lanthanum aluminum oxide (La$_{3}$Al$_{4}$O$_{7}$) (C2/m, monoclinic)
functional: r²SCAN
total magnetic moment per atom: 0.1 Bohr magnetons per atom

Al$_{2}$SeS$_{2}$ (P3m1, trigonal)
functional: r²SCAN+rVV10
total magnetic moment per atom: 0.0 Bohr magnetons per atom

Li2Cd3GeTe4S2 (P1)
functional: r²SCAN
total magnetic moment per atom: 0.0 Bohr magnetons per atom

Y-Mg-Pd compound YMg$_{5}$Pd (Cmcm, orthorhombic)
functional: r²SCAN
total magnetic moment per atom: 0.0 Bohr magnetons per atom

Ti3Zn4Al5 (Pmmm)
functional: r²SCAN
total magnetic moment per atom: 0.0 Bohr magnetons per atom

cesium lithium cobalt hydride (Cs$_{2}$LiCoH$_{6}$) (P$\bar{3}$m1, trigonal)
functional: r²SCAN+rVV10
total magnetic moment per atom: 0.0 Bohr magnetons per atom

As$_{2}$SeS$_{2}$ (C2/c, monoclinic)
functional: r²SCAN+rVV10
total magnetic moment per atom: 0.0 Bohr magnetons per atom

Ta3NbS8 (Imm2)
functional: vdW-DF-cx
total magnetic moment per atom: 0.0 Bohr magnetons per atom